First-principles data

At the ωB97X-D3(BJ) level, the gas-phase reaction CpTa(CO)₄ + HBr → TaBr(CO)4 + cyclopentadiene shows an interatomic distance R(Ta-Br) of the newly created bond in the first product of 2.46 Å, a Mayer bond order of the new Ta-Br bond in the first product of 1.09, a Hirshfeld atomic charge of tantalum in product 1 of 0.29 e, a r_H–C (new bond in product 2) of 1.11 Å and a Mayer bond index for the H-C bond formed in the second product of 0.92.